Simulation summary

[DFT-HSE06] GaPOTeSe2 (No. 1): aggregate shear-wave velocity VS = 1.908 km s⁻¹, Debye temperature derived from elastic moduli = 210.4 K
[DFT-r2SCAN] ordered Cd0.4Zn0.6S0.6Se0.4 (No. 44) (remark: without LO-TO splitting): highest optical phonon frequency at Γ = 309 cm-1
[DFT-HSE06] MoO2I2 (No. 15) (remark: doubtful): calculated VBM–CBM gap = 0.24 eV
[HISS] BiAgSrBa (No. 216), +4.5% equibiaxial strain in (111): calculated VBM–CBM gap = 0.23 eV